Simulation summary

CuFeO2 (space group Pna21) by r2SCAN+U -> theoretical Kane energy of the transition across the least direct gap 0.00 eV, theoretical height of the onset of absorption above the band gap 0.30 eV, birefringence at 589 nm 0.821, refractive index at 589 nm 2.96
GaAlTe5 (space group Cm) by r2SCAN+rVV10 -> theoretical Kane energy of the transition across the least direct gap 0.15 eV
ZnBa2TeO6 (space group R-3m, No. 166) by r2SCAN+rVV10 -> theoretical Kane energy of the transition across the least direct gap 0.00 eV
WS2 (space group P-62c, No. 190) by r²SCAN -> theoretical Kane energy of the transition across the least direct gap 0.00 eV
Li2Mg4InGa3Al2Te10 (space group P2), gap: HSE06, wavelength: 589, thickness: 500 by r2SCAN+rVV10 -> theoretical Kane energy of the transition across the least direct gap 0.57 eV
Cd9Cs8Te15 (space group Cm, No. 8), gap: HSE06, wavelength: 589, thickness: 500 by r2SCAN+rVV10 -> theoretical Kane energy of the transition across the least direct gap 0.35 eV
Au3GdO6 (space group I4_1/a, No. 88), gap: HSE06, wavelength: 1064, thickness: 500 by r²SCAN -> theoretical Kane energy of the transition across the least direct gap 0.00 eV
AuNaKSb (space group Pmmn, No. 59) by r2SCAN+rVV10 -> theoretical Kane energy of the transition across the least direct gap 0.02 eV